First-principles data

a-InGaZnO (In:Ga:Zn = 3:1:1), O atom (bonded to 4 In; 3.57 Å from the defect) at an O vacancy (charge 0; the missing O was bonded to 4 In; nearest metals In at 1.9 Å, In at 2.3 Å, In at 2.6 Å, In at 2.6 Å and In at 2.8 Å) by LAK on r²SCAN geometries (remark: such values missed their lab check; a learned potential made the glass; it may ionize in a larger cell) -> quadrupole coupling C_Q of ¹⁷O -1.43 MHz
a-In-Ga-O (cation ratio In:Ga = 1:5), O atom (bonded to 3 Ga at 1.81 to 1.94 Å) (the higher in coupling of 2 such), quenched, defect-free, sample ID 3 by DFT-r2SCAN (remark: such values missed their lab check; a learned potential made the glass) -> quadrupole coupling C_Q of ¹⁷O 6.38 MHz, field-gradient asymmetry η 0.45
a-InGaZnO (In:Ga:Zn = 3:2:1), O atom (bonded to 1 In, 1 Ga and 1 Zn; 3.94 Å from the defect) at an O vacancy holding one H (charge -1; as H on metal; the missing O was bonded to 3 In; nearest metals In at 1.9 Å, In at 2.0 Å, In at 2.4 Å, In at 3.0 Å and Ga at 3.5 Å) by LAK on r²SCAN geometries (remark: such values missed their lab check; a learned potential made the glass; metals trap two of the electrons, and in HSE06 such forms are almost never as stable as charge +1) -> quadrupole coupling C_Q of ¹⁷O 4.21 MHz
amorphous In-Ga-Zn oxide (In:Ga:Zn = 1:4:1), O atom (bonded to 2 Ga and 1 Zn; to 2 Ga and 2 Zn without the defect; 2.70 Å from the defect) at interstitial H (charge -1; as H on metal; nearest metals In at 1.9 Å, Ga at 1.9 Å, Zn at 2.6 Å, Ga at 2.8 Å and Zn at 3.1 Å) by LAK on r²SCAN geometries (remark: such values missed their lab check; a learned potential made the glass; usually not the lowest form at this charge; includes a lasting rearrangement of the glass) -> quadrupole coupling C_Q of ¹⁷O 5.01 MHz